Simulation summary

## Cs$_3$LiAgCuTeS$_2$ (P2$_1$/m, no. 11)
HSE06+D3 results
calculated VBM–CBM gap: 1.9 eV

## ThHf$_2$S$_6$ (P$\bar{3}$1m, no. 162)
DD-RSH-CAM with spin-orbit coupling results
calculated VBM–CBM gap: 2.8 eV

## Ge$_2$MoO$_6$ (C2/m, no. 12)
HSE06 results
calculated VBM–CBM gap: 1.8 eV

## Cu2MgSiTe4 (I-4)
HSE06 with spin-orbit coupling results
calculated VBM–CBM gap: 1.2 eV

## NaGeSiN$_3$ (Cc, no. 9)
HSE06 results
calculated VBM–CBM gap: 4.9 eV

## Sc$_2$Zr$_7$N$_{10}$ (C2/m, no. 12)
r²SCAN results
calculated VBM–CBM gap: 0.0 eV

## Re$_{14}$Os$_2$Al$_{16}$Si$_{16}$H (P1, no. 1), spin-restricted
r²SCAN results
calculated VBM–CBM gap: 0.0 eV

## BaIn$_2$Se$_2$ (R$\bar{3}$m, no. 166)
r²SCAN+rVV10 results
calculated VBM–CBM gap: 0.9 eV